We ran MACE-MPA-0 (machine-learned potential) on Ga5In3P8 [P3m1] and found that its bulk modulus B0 is 72 GPa.
We ran HSE06+D3(BJ) on VBrCl [P3m1] (remark: not the ground state) and found that its bulk modulus B0 is 30 GPa.
We ran PET-OMAD-S+D3(BJ) (machine-learned potential) on LiNaCsSb [R3m] and found that its bulk modulus B0 is 15 GPa.
We ran PET-OMat-S (machine-learned potential) on AlGa2BAs4 [P-42m] and found that its bulk modulus B0 is 74 GPa.
We ran PBEsol on cobalt monoboride (CoB) [P63/mmc] and found that its bulk modulus B0 is 303 GPa.
When W2B3 [Imm2] is calculated with PET-OMat-S (machine-learned potential), the bulk modulus B0 is 322 GPa.
We ran PET-OMat-S (machine-learned potential) on SbCrF6 [R-3] (remark: doubtful: it relaxed to a cell whose proportions differ from the given one's by over 8%) and found that its bulk modulus B0 is 14 GPa.
We ran PET-MAD-S 1.6 (machine-learned potential) on SrGaSi [I41md] and found that its bulk modulus B0 is 53 GPa.